Simulation summary

Calculations on Sn2BO3Br [P321, No. 150] with r2SCAN+rVV10 yield a crystallographic density Dx of 4.69 g/cm3, an energy above the lowest-energy combination of other phases of 26 meV/atom and an E_coh per atom of 5.04 eV atom⁻¹.
With r2SCAN, we obtain for La2RuH6 [Fm-3m] a crystallographic density Dx of 6.00 g/cm3, an energy above the lowest-energy combination of other phases of 14 meV/atom, an E_coh per atom of 3.73 eV atom⁻¹ and a D(EF) of 0.38 per eV per atom.
Calculations on Zn2Rb2AsP [P-6m2, No. 187] with r2SCAN+rVV10 yield a crystallographic density Dx of 4.22 g/cm3, an energy above the lowest-energy combination of other phases of 7 meV/atom and an E_coh per atom of 2.49 eV atom⁻¹.
With r2SCAN+rVV10, we obtain for Sr3As12P2 [P21/c, No. 14] a crystallographic density Dx of 4.66 g/cm3 and an E_coh per atom of 3.42 eV atom⁻¹.
With r2SCAN, we obtain for AlCaH [P4/nmm, No. 129] a crystallographic density Dx of 1.92 g/cm3, an energy above the lowest-energy combination of other phases of 212 meV/atom, an E_coh per atom of 2.98 eV atom⁻¹ and a D(EF) of 0.34 per eV per atom.
With r2SCAN+rVV10, we obtain for tetragonal BiOBr a crystallographic density Dx of 8.08 g/cm3, an energy above the lowest-energy combination of other phases of -90 meV/atom and an E_coh per atom of 3.59 eV atom⁻¹. Experiment gives BiOBr (P4/nmm) a density of 8.1 g/cm³.
Calculations on TiMoB2 [Pmc21] with PBE yield a crystallographic density Dx of 6.63 g/cm3, an energy above the lowest-energy combination of other phases of 7 meV/atom, an E_coh per atom of 6.84 eV atom⁻¹ and a D(EF) of 0.18 per eV per atom.
Calculations on LaI3 [P63/m, No. 176] with r2SCAN+rVV10 yield a crystallographic density Dx of 5.48 g/cm3, an energy above the lowest-energy combination of other phases of 16 meV/atom and an E_coh per atom of 3.90 eV atom⁻¹. In the lab, LaI3 (Cmcm) shows a cohesive energy of 3.67 eV per atom (heats of formation). In the lab, LaI3 (orthorhombic, Cmcm) shows a density of 5.6 g/cm³ (298 K).